Computed values

InGaZnO₄ with an amorphous structure, O atom (bonded to 1 Ga and 2 Zn; to 2 Ga and 2 Zn without the defect; 3.96 Å from the defect) at interstitial H (charge -1; as H on metal; nearest metals Zn at 1.7 Å, Zn at 1.8 Å, In at 2.2 Å, Zn at 2.5 Å and In at 3.2 Å)
functional: r²SCAN
remark: not checked against measurements; a learned potential made the glass; usually not the lowest form at this charge; without the cell's charged background, about 0.2 eV higher per unit of positive charge; with the core hole its sign may differ
initial-state O 1s binding-energy shift (relative to its element's mean in the defect-free film): -0.04 eV
initial-state O 1s binding-energy shift (relative to the same atom without the defect): -0.21 eV

tetragonal BaTiO₃ (space group P4mm, tetragonal), point defect Nᵢ
functional: r²SCAN
remark: the perfect host is probably unstable at 0 K; the spin is unsure; a lower state may be missing
unpaired electrons (charge +3): 0.0
unpaired electrons (charge +2): 1
unpaired electrons (charge 0): 1
unpaired electrons (charge -1): 0.0
local moment on the N atom (charge +2, in its PAW sphere): 0.46 μB
local moment on the N atom (charge 0, in its PAW sphere): 0.47 μB